Simulation summary

MnIr$_{2}$ (space group Cmmm, no. 65), +3.6% [010] uniaxial strain
functional: r2SCAN
density of states within about 0.2 eV of the Fermi level: 0.939 states/eV per atom
spin polarisation near the Fermi level: 53.12 %
largest spin moment on one atom: 3.528 μB

tetragonal Sc2TiInO (space group P4/mmm), lattice fixed to that of Sc2TiAlO
functional: TM
density of states within about 0.2 eV of the Fermi level: 0.678 states/eV per atom
spin polarisation near the Fermi level: -8.52 %
largest spin moment on one atom: 0.316 μB

SrMg2Lu (space group P4/mmm)
functional: WC+SOC
density of states within about 0.2 eV of the Fermi level: 1.077 states/eV per atom

Zr$_{3}$Co (space group Cmcm, no. 63), +0.75% [010]/[001] shear strain
functional: r²SCAN+SOC
density of states within about 0.2 eV of the Fermi level: 1.169 states/eV per atom

Mo$_{2}$SiC (space group Imm2, no. 44)
functional: PBEsol
density of states within about 0.2 eV of the Fermi level: 0.536 states/eV per atom
mean Fermi velocity: 3.924 10⁵ m/s
shear modulus (Hill average): 134.6 GPa
Young's modulus (Hill average): 350.0 GPa
Poisson's ratio (Hill average): 0.300
longitudinal speed of sound in a polycrystal: 7.590 km/s

V6IrGa (space group Pm-3)
functional: SCAN
density of states within about 0.2 eV of the Fermi level: 0.845 states/eV per atom

Mo3IrAgAl3 (space group P3m1)
functional: r²SCAN+rVV10
remark: doubtful: the average over energy may be far from the value at the Fermi level itself, and can even change the other way
density of states within about 0.2 eV of the Fermi level: 0.469 states/eV per atom

TaV$_{2}$S$_{5}$Se (space group P3m1, no. 156)
functional: rVV10
density of states within about 0.2 eV of the Fermi level: 0.560 states/eV per atom
spin polarisation near the Fermi level: -34.82 %
shear modulus (Hill average): 27.74 GPa
Young's modulus (Hill average): 70.27 GPa
elastic constant C11: 168.0 GPa
elastic constant C12: 54.53 GPa

Nb2Mn3Sn (space group R-3m)
functional: PBEsol
density of states within about 0.2 eV of the Fermi level: 1.061 states/eV per atom
spin polarisation near the Fermi level: 61.00 %
shear modulus (Hill average): 86.57 GPa
Young's modulus (Hill average): 228.1 GPa
elastic constant C11: 321.3 GPa
elastic constant C12: 176.1 GPa

hexagonal CoNiP (space group P$\bar{6}$2m, no. 189)
functional: HSE06
density of states within about 0.2 eV of the Fermi level: 0.247 states/eV per atom

Cu$_{3}$Sn (space group P6$_{3}$/mmc, no. 194), +3% (11$\bar{2}$0) biaxial strain, out-of-plane dimension fixed
functional: r²SCAN+rVV10
density of states within about 0.2 eV of the Fermi level: 0.284 states/eV per atom
energy relative to the unstrained cell: 20.50 meV/atom
mean in-plane stress, positive in tension: 7.267 GPa

Sc$_{2}$O (space group P6$_{3}$mc, no. 186)
functional: r2SCAN
density of states within about 0.2 eV of the Fermi level: 0.877 states/eV per atom
Drude plasma energy (mean over directions): 2.855 eV
Drude plasma energy (in the basal plane): 2.990 eV
Drude plasma energy (along c): 2.565 eV
resistivity times mean free path, ρλ (mean over directions): 13.96 10⁻¹⁶ Ω m²
resistivity times mean free path, ρλ (in the basal plane): 13.38 10⁻¹⁶ Ω m²

InTe-II
functional: BLYP
density of states within about 0.2 eV of the Fermi level: 0.622 states/eV per atom
mean Fermi velocity: 7.574 10⁵ m/s

Cr$_{2}$Mn$_{3}$Al (space group P4/mmm, no. 123), +3% (001) biaxial strain, out-of-plane dimension fixed
functional: revTPSS
density of states within about 0.2 eV of the Fermi level: 0.643 states/eV per atom
energy relative to the unstrained cell: 34.99 meV/atom
mean in-plane stress, positive in tension: 16.50 GPa

HfV$_{3}$P$_{2}$ (space group I4mm, no. 107)
functional: r²SCAN+SOC
density of states within about 0.2 eV of the Fermi level: 0.716 states/eV per atom

CaTiPt$_{2}$Sn (space group I$\bar{4}$m2, no. 119), fixed CaTiPt$_{2}$Al cell
functional: HSE06
density of states within about 0.2 eV of the Fermi level: 0.524 states/eV per atom

AgAuTe$_{2}$ (space group P3m1, no. 156)
functional: HSE06
density of states within about 0.2 eV of the Fermi level: 0.578 states/eV per atom
mean Fermi velocity: 6.088 10⁵ m/s

Nb$_{2}$GeC MAX phase (space group P6$_{3}$/mmc, no. 194), fixed Nb$_{2}$AuC cell
functional: TPSS
density of states within about 0.2 eV of the Fermi level: 0.524 states/eV per atom

Sn$_{5}$GeSi$_{3}$C (space group Cm, no. 8), (001)-plane biaxial strain: -3%
functional: r2SCAN
density of states within about 0.2 eV of the Fermi level: 0.054 states/eV per atom
energy relative to the unstrained cell: 18.41 meV/atom
mean in-plane stress, positive in tension: -4.067 GPa

Al5PN2Sb2 (space group Imm2)
functional: optB86b-vdW
density of states within about 0.2 eV of the Fermi level: 0.298 states/eV per atom

HgRhF$_{6}$ (space group R$\bar{3}$, no. 148)
functional: mBEEF
density of states within about 0.2 eV of the Fermi level: 0.751 states/eV per atom
spin polarisation near the Fermi level: -99.69 %
largest spin moment on one atom: 0.645 μB

MgPd2Cd (space group Fm-3m), on the lattice of MgPd2Cu
functional: optB88-vdW
density of states within about 0.2 eV of the Fermi level: 0.374 states/eV per atom
mean Fermi velocity: 8.269 10⁵ m/s

Mg$_{2}$PtAl (space group P6$_{3}$/mmc, no. 194)
functional: r²SCAN-L
density of states within about 0.2 eV of the Fermi level: 0.292 states/eV per atom

ordered Hf$_{0.25}$Zr$_{0.75}$C (space group Pm$\bar{3}$m, no. 221)
functional: r2SCAN
density of states within about 0.2 eV of the Fermi level: 0.122 states/eV per atom